Computed values

harmonic transition-state theory on r²SCAN+rVV10//rev-vdW-DF2 predicts that the reaction Ni(tmeda)Cl2* → NiCl2* + tmeda* on Ni/Si-terminated NiSi(111) precovered with 2.6 N(CH3)2 per nm² (1.54 nm² cell, tmeda: tetramethylethylenediamine) (remark: the same calculation in rev-vdW-DF2 missed its lab check on clean surfaces' barriers; an adsorbed state may be short-lived; the path may rise further; only an estimate, as no saddle converged; may be too fast, as any rise to the separated fragments isn't counted; may be bound too weakly, as this method favours another spin) has a log10 of the forward rate constant in s⁻¹ (200 °C) of 13.0, a log10 of the forward rate constant in s⁻¹ (300 °C) of 13.1 and a log10 of the forward rate constant in s⁻¹ (400 °C) of 13.1.
harmonic transition-state theory on rev-vdW-DF2 predicts that the reaction RuCl2(CO)2* → RuCl(CO)2* + Cl* on Al/Ru-terminated RuAl(110) (remark: this method missed its lab check on barriers) has a log10 of the forward rate constant in s⁻¹ (200 °C) of 10.0, a log10 of the forward rate constant in s⁻¹ (300 °C) of 10.5, a log10 of the forward rate constant in s⁻¹ (400 °C) of 10.8 and a log10 of the backward rate constant in s⁻¹ (300 °C, per site at unit coverages) of 9.4.
harmonic transition-state theory on rev-vdW-DF2 predicts that CCHCHCHC* dissociation into CHCHCHC* and C* on Ir(111) with 3.9 preadsorbed N atoms per nm² (surface cell area 1.03 nm²) (remark: this method missed its lab check on clean surfaces' barriers; the barrier may be too high, as the path starts above the reactants' lowest state; the saddle has no imaginary mode on a rigid slab; the layer rearranges into a higher form than its reference, and a lower one may exist) has a log10 of the forward rate constant in s⁻¹ (200 °C) of -6.8, a log10 of the forward rate constant in s⁻¹ (300 °C) of -3.4, a log10 of the forward rate constant in s⁻¹ (400 °C) of -1.0 and a log10 of the backward rate constant in s⁻¹ (300 °C, per site at unit coverages) of 7.6.
harmonic transition-state theory on RPBE//rev-vdW-DF2 predicts that the elementary step cyclo[CCHCHCHCH]* → cyclo[CCCHCHCH]* + H* on the Rh(100) surface has a log10 of the forward rate constant in s⁻¹ (200 °C) of 7.8, a log10 of the forward rate constant in s⁻¹ (300 °C) of 8.8, a log10 of the forward rate constant in s⁻¹ (400 °C) of 9.4 and a log10 of the backward rate constant in s⁻¹ (300 °C, per site at unit coverages) of 8.6.
harmonic transition-state theory on optB88-vdW//rev-vdW-DF2 gives the reaction AlH3(N(CH3)3)* → AlH3* + N(CH3)3* on Al-terminated Al3Ta(110) precovered with 15.1 F per nm² (surface cell area 1.4 nm²) (remark: the same calculation in rev-vdW-DF2 missed its lab check on clean surfaces' barriers; the surface itself rearranges; the layer rearranges into a lower form than its reference; an adsorbed state may be short-lived; the layer has a lower arrangement that the search missed; counts from the reactant's rearranged layer; the top may be too high, as its layer is in a higher form than the reactant's; the search may have missed a lower arrangement of the layer; may include a further rebuilding of the surface; only an estimate, as no saddle converged; may be too fast, as any rise to the separated fragments isn't counted) a log10 of the forward rate constant in s⁻¹ (200 °C) of 7.8, a log10 of the forward rate constant in s⁻¹ (300 °C) of 8.9 and a log10 of the forward rate constant in s⁻¹ (400 °C) of 9.8.
harmonic transition-state theory on r²SCAN+rVV10//rev-vdW-DF2 predicts that the reaction (CH3)2NNH2* → CH3N(CH2)NH2* + H* on Ru(0001) precovered with 9.8 CO per nm² (1.02 nm² cell) (remark: the same calculation in rev-vdW-DF2 missed its lab check on clean surfaces' barriers; the layer rearranges into a higher form than its reference, and a lower one may exist; may be too fast, as any rise to the separated fragments isn't counted) has a log10 of the forward rate constant in s⁻¹ (200 °C) of 6.9, a log10 of the forward rate constant in s⁻¹ (300 °C) of 8.0 and a log10 of the forward rate constant in s⁻¹ (400 °C) of 8.7.
harmonic transition-state theory on RPBE//rev-vdW-DF2 predicts that the reaction Co(acac)2* → Co(CH3C(O)CC(CH3)O)(acac)* + H* on Co/Si-terminated CoSi2(110) (acac: acetylacetonate) has a log10 of the forward rate constant in s⁻¹ (200 °C) of 1.7, a log10 of the forward rate constant in s⁻¹ (300 °C) of 3.8, a log10 of the forward rate constant in s⁻¹ (400 °C) of 5.4, a log10 of the backward rate constant in s⁻¹ (300 °C, per site at unit coverages) of 4.8 and a log10 of the reaction probability per collision from the gas (300 °C) of -15.7.
harmonic transition-state theory on r²SCAN+rVV10//rev-vdW-DF2 gives the decomposition SiF3N(CH3)2* → N(CH3)2* + SiF3* on MoSi2(110) (tetragonal, Mo/Si-terminated) (remark: the same calculation in rev-vdW-DF2 missed its lab check on barriers; DFT didn't follow the whole path) a log10 of the forward rate constant in s⁻¹ (200 °C) of 7.6, a log10 of the forward rate constant in s⁻¹ (300 °C) of 8.4, a log10 of the forward rate constant in s⁻¹ (400 °C) of 8.9, a log10 of the backward rate constant in s⁻¹ (300 °C, per site at unit coverages) of 3.7 and a log10 of the reaction probability per collision from the gas (300 °C) of -2.7.
harmonic transition-state theory on RPBE//rev-vdW-DF2 gives the step MoI4* + H* → MoI3* + HI* on Si-terminated Mo3Si(110) at a pre-existing H coverage of 14.8 per nm² (surface cell area 1.35 nm²) (remark: the layer rearranges into a higher form than its reference, and a lower one may exist; an adsorbed state may be short-lived; the barrier may be far too high, as the path may not begin at the reactant's lowest pose; only an estimate, as no saddle converged; may be too fast, as any rise to the separated fragments isn't counted) a log10 of the forward rate constant in s⁻¹ (200 °C, per site at unit coverages) of -8.6, a log10 of the forward rate constant in s⁻¹ (300 °C, per site at unit coverages) of -4.6 and a log10 of the forward rate constant in s⁻¹ (400 °C, per site at unit coverages) of -1.8.
harmonic transition-state theory on RPBE//rev-vdW-DF2 gives the reaction ZrF4* + H* → ZrF3* + HF* on Al-terminated D023-ZrAl3(110) (remark: a lower minimum lies just before the saddle) a log10 of the forward rate constant in s⁻¹ (200 °C, per site at unit coverages) of -15.6, a log10 of the forward rate constant in s⁻¹ (300 °C, per site at unit coverages) of -10.3 and a log10 of the forward rate constant in s⁻¹ (400 °C, per site at unit coverages) of -6.6.
harmonic transition-state theory on optB88-vdW//rev-vdW-DF2 gives the reaction Al(N(CH3)2)2(acac)* → Al(N(CH3)2)(acac)* + N(CH3)2* on Al-terminated Ni2Al3(10-11) (acac: acetylacetonate) (remark: the same calculation in rev-vdW-DF2 missed its lab check on barriers) a log10 of the forward rate constant in s⁻¹ (200 °C) of 8.2, a log10 of the forward rate constant in s⁻¹ (300 °C) of 9.1, a log10 of the forward rate constant in s⁻¹ (400 °C) of 9.8, a log10 of the backward rate constant in s⁻¹ (300 °C, per site at unit coverages) of 8.2 and a log10 of the reaction probability per collision from the gas (300 °C) of 0.0.
harmonic transition-state theory on rev-vdW-DF2 gives the reaction CH4* → CH3* + H* on Al-terminated γ-TiAl(110) precovered with 4.4 Al(CH3) per nm² (1.37 nm² cell) (remark: this method missed its lab check on clean surfaces' barriers) a log10 of the forward rate constant in s⁻¹ (200 °C) of -7.0, a log10 of the forward rate constant in s⁻¹ (300 °C) of -3.9, a log10 of the forward rate constant in s⁻¹ (400 °C) of -1.8, a log10 of the backward rate constant in s⁻¹ (300 °C, per site at unit coverages) of 2.8 and a log10 of the reaction probability per collision from the gas (300 °C, if the layer doesn't block it) of -15.6.
harmonic transition-state theory on RPBE//rev-vdW-DF2 gives the reaction TiBr* + H* → Ti* + HBr* on Si/Ti-terminated C54-TiSi2(131) (axes a < b < c) (remark: no saddle, and the path may rise further) a log10 of the forward rate constant in s⁻¹ (200 °C, per site at unit coverages) of -9.8, a log10 of the forward rate constant in s⁻¹ (300 °C, per site at unit coverages) of -5.6 and a log10 of the forward rate constant in s⁻¹ (400 °C, per site at unit coverages) of -2.6.
harmonic transition-state theory on r²SCAN+rVV10//rev-vdW-DF2 gives surface CoH(PF3)4 splitting into CoH(PF3)3 and PF3, all adsorbed, on Co/Si-terminated CoSi(100) precovered with 2.6 N(CH3)2 per nm² (surface cell area 1.56 nm²) (remark: the same calculation in rev-vdW-DF2 missed its lab check on clean surfaces' barriers; it may split as it lands; the energy of spin polarization is rev-vdW-DF2's; only an estimate, as no saddle converged; the slab's lower magnetic state isn't used; may be too fast, as any rise to the separated fragments isn't counted) a log10 of the forward rate constant in s⁻¹ (200 °C) of 2.1, a log10 of the forward rate constant in s⁻¹ (300 °C) of 3.7 and a log10 of the forward rate constant in s⁻¹ (400 °C) of 4.8.
harmonic transition-state theory on optB88-vdW//rev-vdW-DF2 predicts that the reaction CH3CH(CH3)OH* → CH3CH(CH3)O* + H* on Mo(110) precovered with 2.3 acac per nm² (1.75 nm² cell, acac: acetylacetonate) (remark: the same calculation in rev-vdW-DF2 missed its lab check on clean surfaces' barriers; the layer has a lower arrangement that the search missed; may be too fast, as any rise to the separated fragments isn't counted) has a log10 of the forward rate constant in s⁻¹ (200 °C) of 12.9, a log10 of the forward rate constant in s⁻¹ (300 °C) of 12.9 and a log10 of the forward rate constant in s⁻¹ (400 °C) of 13.0.
harmonic transition-state theory on r²SCAN+rVV10//rev-vdW-DF2 predicts that hydrogen transfer from adsorbed SiHCH3 to the Si-terminated HfSi(210) surface (b < c < a setting) to form adsorbed SiCH3 (remark: the same calculation in rev-vdW-DF2 missed its lab check on barriers) has a log10 of the forward rate constant in s⁻¹ (200 °C) of 7.9, a log10 of the forward rate constant in s⁻¹ (300 °C) of 8.9, a log10 of the forward rate constant in s⁻¹ (400 °C) of 9.6 and a log10 of the backward rate constant in s⁻¹ (300 °C, per site at unit coverages) of 12.6.
harmonic transition-state theory on r²SCAN+rVV10//rev-vdW-DF2 gives the TiBr4* + Al* → TiBr3* + AlBr* step on Al-terminated Al3Ti(110) bearing an Al precoverage of 17.1 atoms per nm² (surface cell area 1.4 nm²) (remark: the same calculation in rev-vdW-DF2 missed its lab check on clean surfaces' barriers; the surface itself rearranges; the layer rearranges into a higher form than its reference, and a lower one may exist; the path may rise further; only an estimate, as no saddle converged; may be too fast, as any rise to the separated fragments isn't counted) a log10 of the forward rate constant in s⁻¹ (200 °C, per site at unit coverages) of 11.8, a log10 of the forward rate constant in s⁻¹ (300 °C, per site at unit coverages) of 11.9 and a log10 of the forward rate constant in s⁻¹ (400 °C, per site at unit coverages) of 12.0.
harmonic transition-state theory on rev-vdW-DF2 gives CH3NHCCH* dissociating to CH3NCCH* + H* on Al/Cu-terminated θ-CuAl2(101) (remark: this method missed its lab check on barriers; the surface itself rearranges) a log10 of the forward rate constant in s⁻¹ (200 °C) of 0.6, a log10 of the forward rate constant in s⁻¹ (300 °C) of 2.7, a log10 of the forward rate constant in s⁻¹ (400 °C) of 4.2, a log10 of the backward rate constant in s⁻¹ (300 °C, per site at unit coverages) of 3.5 and a log10 of the reaction probability per collision from the gas (300 °C) of 0.0.
harmonic transition-state theory on r²SCAN+rVV10//rev-vdW-DF2 gives *AlH3Cl + *NiCl → *AlH2Cl + *NiHCl on Al-terminated NiAl(100) (remark: the same calculation in rev-vdW-DF2 missed its lab check on barriers) a log10 of the forward rate constant in s⁻¹ (200 °C, per site at unit coverages) of 8.3, a log10 of the forward rate constant in s⁻¹ (300 °C, per site at unit coverages) of 9.2, a log10 of the forward rate constant in s⁻¹ (400 °C, per site at unit coverages) of 9.8 and a log10 of the backward rate constant in s⁻¹ (300 °C, per site at unit coverages) of 6.8.
harmonic transition-state theory on optB88-vdW//rev-vdW-DF2 predicts that the reaction Al(CH3)2Cl* → Al(CH3)Cl* + CH3* on Al/Sc-terminated Al3Sc(111) precovered with 7.7 Br per nm² (1.16 nm² cell) (remark: the same calculation in rev-vdW-DF2 missed its lab check on clean surfaces' barriers; may be too fast, as any rise to the separated fragments isn't counted) has a log10 of the forward rate constant in s⁻¹ (200 °C) of -10.7, a log10 of the forward rate constant in s⁻¹ (300 °C) of -7.1, a log10 of the forward rate constant in s⁻¹ (400 °C) of -4.5 and a log10 of the reaction probability per collision from the gas (300 °C, if the layer doesn't block it) of -18.7.
harmonic transition-state theory on RPBE//rev-vdW-DF2 predicts that Ta(CH3O)4(NH3)* isomerization to Ta(CH3OH)(CH3O)3(NH2)* on ε-TaN(10-11) (N termination) has a log10 of the forward rate constant in s⁻¹ (200 °C) of 4.3, a log10 of the forward rate constant in s⁻¹ (300 °C) of 5.9, a log10 of the forward rate constant in s⁻¹ (400 °C) of 7.0 and a log10 of the backward rate constant in s⁻¹ (300 °C) of 8.6.
harmonic transition-state theory on RPBE//rev-vdW-DF2 predicts that the reaction Sc(N(CH3)2)* → Sc* + N(CH3)2* on Sc/Si-terminated ScSi(010) (axes c < a < b) (remark: only an estimate, as no saddle converged) has a log10 of the forward rate constant in s⁻¹ (200 °C) of 0.5, a log10 of the forward rate constant in s⁻¹ (300 °C) of 2.5, a log10 of the forward rate constant in s⁻¹ (400 °C) of 3.9 and a log10 of the backward rate constant in s⁻¹ (300 °C, per site at unit coverages) of 9.6.